According to r2SCAN+rVV10, the (1 0 2) BeCdTe$_{2}$ surface (space group #122) has an E$_{surf}$ of 0.45 J/m^2. At the r2SCAN+rVV10 level, the (01$\bar{1}$8) Ge$_{3}$Te$_{4}$ surface (space group #166) shows an E$_{surf}$ of 0.35 J/m^2.